When Mg2MoO5 (Cmcm) (at 10 GPa) is calculated with PBEsol, the mean electron mass is 1.24 m_e.
We ran HSE06 on zirconium niobium nitride (ZrNb2N) (#129) and found that its energy of formation is -0.90 eV/atom.
We ran PET-OMAD-S (machine-learned potential) on SSb3Sc5 (#193) and found that its shear modulus (Hill average) is 51.24 GPa, its Young's modulus (Hill average) is 126.7 GPa, its elastic constant C11 is 169.2 GPa, its elastic constant C12 is 52.54 GPa, its elastic constant C13 is 40.86 GPa and its elastic constant C33 is 124.8 GPa.
We ran PBEsol on intermetallic Fe5NiPt6 (#71) (remark: not the ground state) and found that its volume is 13.3 Å³/atom.
When magnesium zirconium nitride (MgZr4N5) (#71) (+3% biaxial strain in the (001) plane, other dimensions held) is calculated with BEEF-vdW, the density of states within about 0.2 eV of the Fermi level is 0.276 states/eV per atom, the energy relative to the unstrained cell is 33.72 meV/atom and the mean in-plane stress, positive in tension is 14.36 GPa.
We ran LDA on MnPtGe (P63/mmc) and found that its volume is 13.9 Å³/atom.
When yttrium copper fluoride (YCuF6) (#166) is calculated with PBEsol (remark: doubtful: the gap is so narrow that the bands may be inverted), the mean electron mass is 0.92 m_e.
We ran EAM (force field) on Au5Al (P4/mmm) and found that its elastic constant C11 is 127.3 GPa, its elastic constant C12 is 142.7 GPa, its elastic constant C13 is 121.8 GPa, its elastic constant C33 is 137.6 GPa and its elastic constant C44 is 36.70 GPa.